DFT results

TaHf3C4 in Pm-3m by hybrid DFT (HSE06) (remark: doubtful: it includes the strain energy of another functional's geometry) -> heat of formation -1.01 eV per atom
rhombohedral Cd₂SeTe in R3m by DFT (r2SCAN) -> heat of formation -0.64 eV per atom
rhombohedral ScTiN₂ in R3̄m by RPA@r2SCAN -> heat of formation -1.91 eV per atom
monoclinic K₂GaBC₂ in C2/m by AM05 (remark: doubtful: it includes the strain energy of another functional's geometry) -> heat of formation 0.48 eV per atom